## reaction HfCpNCl2* → HfNCl2* + (Cp)* on Hf/N-terminated HfN(100)
harmonic transition-state theory on r²SCAN+rVV10//rev-vdW-DF2 results
remark: the same calculation in rev-vdW-DF2 missed its lab check on barriers; the saddle is mainly another motion than the bond's breaking
log10 of the forward rate constant in s⁻¹ at 200 °C: -6.6
log10 of the forward rate constant in s⁻¹ at 300 °C: -3.0
log10 of the forward rate constant in s⁻¹ at 400 °C: -0.4
log₁₀(k_−1/s⁻¹), reverse step, per site with θ = 1 for each reacting adsorbate, T = 300 °C: -5.5